Computed values

[HSE06 on r2SCAN+rVV10 geometries] a free-standing (001) film of 6 cation layers cut from monoclinic (P21/c) HfO2, with 4 H2O taken up on each face per 26 Å² cell (remark: not checked against measurements; some molecules are loosely bound and turn easily; sensitive to the arrangement of H; the k-mesh can miss a band edge): electron affinity E_vac − EC (bulk EC, avg. of both faces) = 1.81 eV